compound; symmetry; case; theory; remark; result
layered hexagonal (held flat) AlN with Zn on 8.33% of the cation sites and Si on 8.33% of the cation sites; -; stress-free, one quasi-random Al40Zn4Si4N48 cell; HSE06 on r²SCAN+rVV10 geometries; this method missed its lab check; calculated band gap (counting any defect levels) 4.4 eV
a 5-layer stack of BN in Ab Bc Cb Bc Cb stacking; -; sites lettered from the bottom, anions in capitals; HSE06 on r²SCAN+rVV10 geometries; not checked against measurements; calculated band gap 5.5 eV
TiO₂/ZrO₂ superlattice (anatase structure, (001) orientation); -; 2/2 cation-plane stacking, zero stress, P21/m symmetry; DD-PBE0 on r²SCAN+rVV10 geometries; not checked against measurements; calculated band gap 4.4 eV
YAlO3; Pnma; -; HSE06 on r²SCAN+rVV10 geometries; -; calculated band gap 7.4 eV